Computed values

purple plague (AuAl2) [Fm-3m] by LDA -> DOS near E_F (about ±0.2 eV) 0.300 states/eV per atom, ⟨v_F⟩ 10.93 10⁵ m/s
C54-titanium disilicide, (001) plane strained biaxially by -2% by r2SCAN -> DOS near E_F (about ±0.2 eV) 0.340 states/eV per atom, orientationally averaged unscreened plasma frequency 5.406 eV, orientation-averaged ρλ product 11.84 10⁻¹⁶ Ω m², E_strain 12.99 meV atom⁻¹, average in-plane stress (σ_xx + σ_yy)/2 (tensile > 0) -7.764 GPa [experimental value: unstrained TiSi2 (Fddd): plasma energy 4.2 eV (optical)]
LaAg3B2 [P6/mmm], on the lattice of LaRh3B2 by PBEsol -> DOS near E_F (about ±0.2 eV) 0.469 states/eV per atom, orientationally averaged unscreened plasma frequency 5.663 eV, basal-plane Drude plasma energy ħω_p 5.487 eV, bare c-axis plasma frequency ω_p,c 5.999 eV, orientation-averaged ρλ product 9.451 10⁻¹⁶ Ω m², ab-plane ρ × λ 10.47 10⁻¹⁶ Ω m²
half-Heusler LiInGe [F-43m] by SCAN -> DOS near E_F (about ±0.2 eV) 0.031 states/eV per atom
yttrium monoselenide [Fm-3m], at the lattice parameters of YS by r2SCAN -> DOS near E_F (about ±0.2 eV) 0.417 states/eV per atom, ⟨v_F⟩ 9.811 10⁵ m/s, orientationally averaged unscreened plasma frequency 7.184 eV, orientation-averaged ρλ product 9.698 10⁻¹⁶ Ω m²
delta′-niobium nitride [P6_3/mmc], (0001) plane strained biaxially by +1.2% by revPBE -> DOS near E_F (about ±0.2 eV) 0.213 states/eV per atom, ⟨v_F⟩ 4.802 10⁵ m/s
AlB2-type YB2 [P6/mmm], -3.6% biaxial strain in the (0001) plane by PBEsol -> DOS near E_F (about ±0.2 eV) 0.390 states/eV per atom, ⟨v_F⟩ 5.691 10⁵ m/s, orientationally averaged unscreened plasma frequency 5.694 eV, basal-plane Drude plasma energy ħω_p 6.064 eV, bare c-axis plasma frequency ω_p,c 4.869 eV, orientation-averaged ρλ product 9.687 10⁻¹⁶ Ω m²
Na-Ag compound NaAg2 [Fd-3m], (001) plane strained biaxially by +0.5% by PBE -> DOS near E_F (about ±0.2 eV) 0.271 states/eV per atom, E_strain 0.229 meV atom⁻¹, average in-plane stress (σ_xx + σ_yy)/2 (tensile > 0) 0.332 GPa
MgSnO2 [R3m], on the lattice of MgZnO2 by revTPSS -> DOS near E_F (about ±0.2 eV) 0.174 states/eV per atom, ⟨v_F⟩ 4.701 10⁵ m/s
calcium aluminum silicide CaAl2Si2 [P-3m1], at the lattice parameters of SrAl2Si2 by PBEsol -> DOS near E_F (about ±0.2 eV) 0.127 states/eV per atom
magnesium germanium arsenide [P3m1] by r2SCAN -> DOS near E_F (about ±0.2 eV) 0.166 states/eV per atom, ⟨v_F⟩ 2.716 10⁵ m/s
L12 MgAg3, (001) plane strained biaxially by -2.4% by PBEsol -> DOS near E_F (about ±0.2 eV) 0.275 states/eV per atom, ⟨v_F⟩ 11.81 10⁵ m/s, orientationally averaged unscreened plasma frequency 8.720 eV, basal-plane Drude plasma energy ħω_p 8.590 eV, bare c-axis plasma frequency ω_p,c 8.973 eV, orientation-averaged ρλ product 8.452 10⁻¹⁶ Ω m²
rutile rhodium dioxide, (110) plane strained biaxially by -3% by PBE -> DOS near E_F (about ±0.2 eV) 0.608 states/eV per atom, E_strain 38.66 meV atom⁻¹, average in-plane stress (σ_xx + σ_yy)/2 (tensile > 0) -20.51 GPa
HfZrV2N4 [P4/mmm] by PBEsol -> DOS near E_F (about ±0.2 eV) 0.719 states/eV per atom, degree of spin polarisation around E_F 37.57 %, arithmetic mean of the Voigt and Reuss shear moduli 160.1 GPa, modulus of elasticity (Hill average) 397.8 GPa, elastic constant C11 473.1 GPa, elastic constant C12 220.2 GPa
fcc copper by SCAN -> DOS near E_F (about ±0.2 eV) 0.285 states/eV per atom, ⟨v_F⟩ 11.43 10⁵ m/s
A15 V3Si [Pm-3n] by PW91 -> DOS near E_F (about ±0.2 eV) 1.498 states/eV per atom